Calculations on one triplet O2 molecule in amorphous SiO2 with transition-state theory on PBE0-D3(BJ) on r2SCAN+rVV10 geometries (remark: not checked against measurements; a learned potential made the glass; the search can miss sites where the gas takes an electron or reacts; uncertain by an order of magnitude or more) yield a dilute-gas permeability at 25 °C (log10 of the value in mol/(m s Pa), median of 5 cells) of -27.4, a dilute-gas permeability at 200 °C (log10 of the value in mol/(m s Pa), median of 5 cells) of -22.9, a dilute-gas permeability at 400 °C (log10 of the value in mol/(m s Pa), median of 5 cells) of -20.6 and a dilute-gas permeability at 900 °C (log10 of the value in mol/(m s Pa), median of 5 cells) of -18.1. With transition-state theory on r2SCAN+rVV10, we obtain for one triplet O2 molecule in amorphous SiBCN (hydrogen content 8 at.%, cell composition Si28B24N54C8H10) (remark: not checked against measurements; the glass is a bond-switching model; the search can miss sites where the gas takes an electron or reacts; for the intact gas, which may also react with the glass; may be too low, as a cell with no path isn't counted; uncertain by an order of magnitude or more; a real film may be far more permeable; in some cells another electronic state may be lower, or the gas reacts beyond the saddle, or counted from a lower form of the glass, or the gas is partly an ion, which semilocal DFT favours, or some of the gas's spin passes to the glass) a dilute-gas permeability at 200 °C (log10 of the value in mol/(m s Pa), median of 4 cells) of -27.0 and a dilute-gas permeability at 400 °C (log10 of the value in mol/(m s Pa), median of 4 cells) of -23.5. With transition-state theory on r2SCAN+rVV10, we obtain for one Xe atom in amorphous SiOCN (hydrogen content 11 at.%, cell composition Si40O40N18C10H14) (in the ring of 9 Si, 2 C, 4 N and 3 O atoms forming one cell's bottleneck, centered 1.67 Å from the closest atom of the undeformed glass, with a closest contact of 2.48 Å between Xe and H) (remark: not checked against measurements; the glass is a bond-switching model; uncertain by an order of magnitude or more; a real film may be far more permeable) a decadic logarithm of the gas permeability coefficient in mol·m⁻¹·s⁻¹·Pa⁻¹ for that cell at infinite dilution and 200 °C of -42.3 and a decadic logarithm of the gas permeability coefficient in mol·m⁻¹·s⁻¹·Pa⁻¹ for that cell at infinite dilution and 400 °C of -34.0. Calculations on one H2O molecule in organosilicate glass (SiCOH) with CH2 as a quarter of its bridges (modelled as Si32C16O48H32) (at one cell's bottleneck, in a ring of 8 Si, 2 C and 6 O atoms, centred 1.51 Å from the nearest atom of the undisturbed glass, closest contact H to O 1.78 Å) with transition-state theory on r2SCAN+rVV10 (remark: not checked against measurements; the glass is a bond-switching model; may hold only below about 10^4 Pa; uncertain by an order of magnitude or more; a real film may be far more permeable) yield a decadic logarithm of the gas permeability coefficient in mol·m⁻¹·s⁻¹·Pa⁻¹ for that cell at infinite dilution and 25 °C of -16.1. Calculations on one He atom in phosphosilicate glass (P/Si molar ratio 0.125, simulated as Si32P4O74) with transition-state theory on r2SCAN on r2SCAN+rVV10 geometries (remark: not checked against measurements; the glass is a bond-switching model; uncertain by an order of magnitude or more; a real film may be far more permeable) yield a dilute-gas permeability at 25 °C (log10 of the value in mol/(m s Pa), median of 5 cells) of -17.7, a dilute-gas permeability at 200 °C (log10 of the value in mol/(m s Pa), median of 5 cells) of -16.0, a dilute-gas permeability at 400 °C (log10 of the value in mol/(m s Pa), median of 5 cells) of -15.2 and a dilute-gas permeability at 900 °C (log10 of the value in mol/(m s Pa), median of 5 cells) of -14.2. With transition-state theory on r2SCAN+rVV10, we obtain for one N2 molecule in a-SiOC (9 at.% C, H-free, Si42C10O64 supercell) (remark: not checked against measurements; the glass is a bond-switching model; for the intact gas, which may also react with the glass; uncertain by an order of magnitude or more; a real film may be far more permeable; in some cells the top is approximate, as no saddle converged) a dilute-gas permeability at 25 °C (log10 of the value in mol/(m s Pa), median of 5 cells) of -26.3, a dilute-gas permeability at 200 °C (log10 of the value in mol/(m s Pa), median of 5 cells) of -22.1, a dilute-gas permeability at 400 °C (log10 of the value in mol/(m s Pa), median of 5 cells) of -19.9 and a dilute-gas permeability at 900 °C (log10 of the value in mol/(m s Pa), median of 5 cells) of -17.6. Calculations on one Ne atom in low-k organosilicate glass (SiCOH) with a 2:3 CH3:Si ratio (Si27C18O45H54 supercell) with transition-state theory on r2SCAN on r2SCAN+rVV10 geometries (remark: not checked against measurements; the glass is a bond-switching model; uncertain by an order of magnitude or more; a real film may be far more permeable; in some cells a lower path may be missing, or the top is approximate, as no saddle converged) yield a dilute-gas permeability at 25 °C (log10 of the value in mol/(m s Pa), median of 5 cells) of -14.9, a dilute-gas permeability at 200 °C (log10 of the value in mol/(m s Pa), median of 5 cells) of -14.2 and a dilute-gas permeability at 400 °C (log10 of the value in mol/(m s Pa), median of 5 cells) of -13.8. Calculations on one HF molecule in hydrogenated amorphous silicon carbide (SiC:H) with 42% H (modelled as Si40C44H60) (at one cell's bottleneck, centred 1.34 Å from the nearest atom of the undisturbed glass, closest contact H to H 1.24 Å) with transition-state theory on r2SCAN+rVV10 (remark: not checked against measurements; the glass is a bond-switching model; uncertain by an order of magnitude or more; a real film may be far more permeable) yield a decadic logarithm of the gas permeability coefficient in mol·m⁻¹·s⁻¹·Pa⁻¹ for that cell at infinite dilution and 200 °C of -16.3 and a decadic logarithm of the gas permeability coefficient in mol·m⁻¹·s⁻¹·Pa⁻¹ for that cell at infinite dilution and 400 °C of -15.9. With transition-state theory on r2SCAN+rVV10, we obtain for one H2O molecule in Si36O75H6 model of amorphous SiO2 with a 1:6 OH-to-Si ratio (at one supercell's bottleneck, ringed by 7 Si and 7 O atoms and centred 2.25 Å from the nearest atom of the empty host, with a closest H–O contact of 1.62 Å) (remark: not checked against measurements; the glass is a bond-switching model; a lower path may be missing; uncertain by an order of magnitude or more; a real film may be far more permeable) a decadic logarithm of the gas permeability coefficient in mol·m⁻¹·s⁻¹·Pa⁻¹ for that cell at infinite dilution and 200 °C of -20.6 and a decadic logarithm of the gas permeability coefficient in mol·m⁻¹·s⁻¹·Pa⁻¹ for that cell at infinite dilution and 400 °C of -19.2.